{"compound": "W2SiO6", "space_group": "P-3m1", "method": "r2SCAN meta-GGA", "calculated least direct gap [eV]": 2.08}
{"compound": "Fe17Mn6O32", "space_group": "P-1, #2", "method": "r²SCAN+U", "calculated least direct gap [eV]": 0.99}
{"compound": "WYN3", "space_group": "R3c, #161", "method": "HSE06 hybrid DFT", "calculated least direct gap [eV]": 2.60}
{"compound": "Be4SiN4", "space_group": "Pmma", "method": "HSE06 hybrid DFT", "calculated least direct gap [eV]": 4.23}
{"compound": "LiMg2AlTe4", "space_group": "I-42m", "method": "HSE06 hybrid DFT", "calculated least direct gap [eV]": 3.32}
{"compound": "bismuth sulfide", "space_group": "P2_1/m, #11", "method": "r²SCAN+rVV10", "calculated least direct gap [eV]": 1.49, "observed": "Bi2S3 (Pnma): smallest direct gap 1.7 eV (electrodeposited film)"}
{"compound": "TiZrAg2N2S2", "space_group": "Pm, #6", "method": "r²SCANh", "calculated least direct gap [eV]": 1.76, "calculated band gap with spin-orbit coupling [eV]": 1.71, "density [g/cm³]": 5.72, "energy above competing phases [meV/atom]": 56}
{"compound": "ZrBa3O5", "space_group": "P6_3/mmc, #194", "method": "r2SCAN meta-GGA", "calculated least direct gap [eV]": 2.31}
{"compound": "CuSiF6·4H2O", "space_group": "P21/c", "method": "r²SCAN+U+rVV10", "calculated least direct gap [eV]": 3.48}
{"compound": "Sn3InLiK2Cs2", "space_group": "Cc, #9", "method": "HSE06 hybrid DFT", "calculated least direct gap [eV]": 0.94, "calculated band gap with spin-orbit coupling [eV]": 0.91}
{"compound": "Sr2InF7", "space_group": "P21/c", "method": "r2SCAN meta-GGA", "calculated least direct gap [eV]": 6.04}
{"compound": "CuCaSeF", "space_group": "P4/nmm, #129", "method": "HSE06 hybrid DFT", "calculated least direct gap [eV]": 2.52}